Calculations on BaRh2H7 in Cmmm with linear response in r²SCAN yield an electron-phonon interaction constant λ of 0.41. Calculations on Ba5 Ga5 Pb1 in P-6m2 with linear response in PBEsol yield an electron-phonon interaction constant λ of 0.51. With linear response in PBEsol, we obtain for TiMo2C2 in P-3m1 an electron-phonon interaction constant λ of 0.38. Calculations on Ca4Rh3H12 in Im-3m with linear response in r²SCAN yield an electron-phonon interaction constant λ of 0.18. Calculations on Nb2 Pt1 Se6 in C2/m with linear response in r²SCAN yield an electron-phonon interaction constant λ of 0.71. Calculations on DyRh3B2 in P6/mmm with linear response in r²SCAN yield an electron-phonon interaction constant λ of 0.77. With linear response in PBEsol, we obtain for hexagonal WC an electron-phonon interaction constant λ of 0.15. With linear response in PBEsol, we obtain for ordered Hf0.5Zr0.5Tc2 in F-43m an electron-phonon interaction constant λ of 1.41. With linear response in PBEsol, we obtain for N2 Sr1 in I4/mmm an electron-phonon interaction constant λ of 0.31. Calculations on SrAg2Si2 in I4/mmm with linear response in PBEsol yield an electron-phonon interaction constant λ of 0.23. With linear response in PBEsol, we obtain for Bi1 Sb1 Th1 in P4/nmm an electron-phonon interaction constant λ of 0.27. With linear response in PBEsol, we obtain for Li3Sc3Ge2As in P-62m an electron-phonon interaction constant λ of 0.77.